Computed values

## Sc<sub>3</sub>TiN<sub>4</sub> [Cmmm], neutral vacancy on the titanium sublattice (V<sub>Ti</sub>), 32-atom cell, from the pure elements
PET-OMat-S (machine-learned potential) results
E<sub>form</sub>: 5.38 eV

## Ca<sub>5</sub>Mg<sub>4</sub>Al [P4/mmm], (110) facet, 8.2 Å film
HSE06 results
remark: doubtful: it includes the strain energy of another functional's geometry
surface energy σ: 0.64 J/m²